Simulation summary

Within DD-r2SCAN, a Ta substitutional on Hf neighboring interstitial N (Ta(Hf)–N(i)) in monoclinic HfO2 (ground-state configuration in each charge state) (remark: the pair may not be bound; the supercell may bias an open shell's anisotropy; not checked against measurements) is found to have a slope of the formation energy with tensile biaxial strain in the (001) plane (charge +3, Fermi level at the valence band top) of -23 meV/% and a slope of the formation energy with tensile strain under uniaxial stress along [100] (charge +3, Fermi level at the valence band top) of 82 meV/%.
Within DD-r2SCAN, a C substitutional on O neighboring a Hf substitutional on Al (C(O)–Hf(Al)) in sapphire (Al2O3) (ground-state configuration in each charge state) (remark: the supercell may bias an open shell's anisotropy; not checked against measurements) is found to have a slope of the formation energy with tensile biaxial strain in the (001) plane (charge 0) of -446 meV/%, a slope of the formation energy with tensile strain under uniaxial stress along [100] (charge 0, minimum over orientations) of -158 meV/% and a slope of the formation energy with tensile strain under uniaxial stress along [100] (charge 0, maximum over orientations) of -157 meV/%.
A Be substitutional on Ga neighboring a Si substitutional on Ga (Be(Ga)–Si(Ga)) in beta-Ga2O3 [C2/m] (ground-state configuration in each charge state) was studied in DD-r2SCAN (remark: the supercell may bias an open shell's anisotropy; not checked against measurements), where its slope of the formation energy with tensile biaxial strain in the (001) plane (charge +1, Fermi level at the valence band top) equals 214 meV/% and its slope of the formation energy with tensile strain under uniaxial stress along [100] (charge +1, Fermi level at the valence band top) equals 41 meV/%.
Within DD-r2SCAN, an Al substitutional on Si neighboring an Al substitutional on Si (Al(Si)–Al(Si)) in Si2N2O [Cmc21] (ground-state configuration in each charge state) (remark: the supercell may bias an open shell's anisotropy; not checked against measurements) is found to have a slope of the formation energy with tensile biaxial strain in the (001) plane (charge +1, Fermi level at the valence band top) of -136 meV/% and a slope of the formation energy with tensile strain under uniaxial stress along [100] (charge +1, Fermi level at the valence band top) of -66 meV/%.
A Mg substitutional on Si neighboring a N substitutional on O (Mg(Si)–N(O)) in α-quartz SiO2 (ground-state configuration in each charge state) was studied in DFT (r2SCAN) (remark: the supercell may bias an open shell's anisotropy; not checked against measurements), where its slope of the formation energy with tensile biaxial strain in the (001) plane (charge 0) equals 102 meV/%, its slope of the formation energy with tensile strain under uniaxial stress along [100] (charge 0, minimum over orientations) equals -82 meV/% and its slope of the formation energy with tensile strain under uniaxial stress along [100] (charge 0, maximum over orientations) equals 163 meV/%.
N on O's site next to Ta on Sn's site in rutile SnO2 [P42/mnm] (in its lowest form at each charge) was studied in hybrid DFT (HSE06) (remark: the pair may not be bound; the supercell may bias an open shell's anisotropy; not checked against measurements), where its slope of the formation energy with tensile biaxial strain in the (001) plane (charge +1, Fermi level at the valence band top) equals -44 meV/% and its slope of the formation energy with tensile strain under uniaxial stress along [100] (charge +1, Fermi level at the valence band top) equals -9 meV/%.
A Ni substitutional on Mg (Ni(Mg)) in rocksalt MgO (ground-state configuration in each charge state) was studied in hybrid DFT (HSE06) (remark: the supercell may bias an open shell's anisotropy; not checked against measurements), where its slope of the formation energy with tensile biaxial strain in the (001) plane (charge -1, Fermi level at the valence band top, minimum over orientations) equals -104 meV/%, its slope of the formation energy with tensile biaxial strain in the (001) plane (charge -1, Fermi level at the valence band top, maximum over orientations) equals -13 meV/%, its slope of the formation energy with tensile strain under uniaxial stress along [110] (charge -1, Fermi level at the valence band top, minimum over orientations) equals -50 meV/% and its slope of the formation energy with tensile strain under uniaxial stress along [110] (charge -1, Fermi level at the valence band top, maximum over orientations) equals -6 meV/%.
Within hybrid DFT (HSE06), a B substitutional on Si neighboring a F substitutional on O (B(Si)–F(O)) in zircon-type HfSiO4 (ground-state configuration in each charge state) (remark: the supercell may bias an open shell's anisotropy; not checked against measurements) is found to have a slope of the formation energy with tensile biaxial strain in the (001) plane (charge +1, Fermi level at the valence band top) of 20 meV/%, a slope of the formation energy with tensile strain under uniaxial stress along [100] (charge +1, Fermi level at the valence band top, minimum over orientations) of -37 meV/% and a slope of the formation energy with tensile strain under uniaxial stress along [100] (charge +1, Fermi level at the valence band top, maximum over orientations) of 56 meV/%.
A Ca substitutional on Zr neighboring an O-site vacancy (Ca(Zr)–V(O)) in monoclinic ZrO2 [P21/c] (ground-state configuration in each charge state) was studied in hybrid DFT (HSE06) (remark: the supercell may bias an open shell's anisotropy; not checked against measurements), where its slope of the formation energy with tensile biaxial strain in the (001) plane (charge -1, Fermi level at the valence band top) equals -103 meV/% and its slope of the formation energy with tensile strain under uniaxial stress along [100] (charge -1, Fermi level at the valence band top) equals -70 meV/%.
Within DFT (r2SCAN), a Fe substitutional on Ge (Fe(Ge)) in rutile GeO2 [P42/mnm] (ground-state configuration in each charge state) (remark: the supercell may bias an open shell's anisotropy; not checked against measurements) is found to have a slope of the formation energy with tensile biaxial strain in the (001) plane (charge +1, Fermi level at the valence band top) of -2 meV/% and a slope of the formation energy with tensile strain under uniaxial stress along [100] (charge +1, Fermi level at the valence band top) of -1 meV/%.
An Y substitutional on Hf neighboring an O-site vacancy (Y(Hf)–V(O)) in ZrHfO4 [Pc] (ordered alloy, lowest-energy configuration for each charge state) was studied in DD-r2SCAN (remark: the supercell may bias an open shell's anisotropy; not checked against measurements), where its slope of the formation energy with tensile biaxial strain in the (001) plane (charge 0) equals -65 meV/% and its slope of the formation energy with tensile strain under uniaxial stress along [100] (charge 0) equals -19 meV/%.
Within hybrid DFT (HSE06), a Ga substitutional on In neighboring a Ga substitutional on In (Ga(In)–Ga(In)) in bixbyite In2O3 [Ia-3] (ground-state configuration in each charge state) (remark: the supercell may bias an open shell's anisotropy; not checked against measurements) is found to have a slope of the formation energy with tensile biaxial strain in the (001) plane (charge +1, Fermi level at the valence band top, minimum over orientations) of 128 meV/%, a slope of the formation energy with tensile biaxial strain in the (001) plane (charge +1, Fermi level at the valence band top, maximum over orientations) of 183 meV/%, a slope of the formation energy with tensile strain under uniaxial stress along [110] (charge +1, Fermi level at the valence band top, minimum over orientations) of 38 meV/% and a slope of the formation energy with tensile strain under uniaxial stress along [110] (charge +1, Fermi level at the valence band top, maximum over orientations) of 76 meV/%.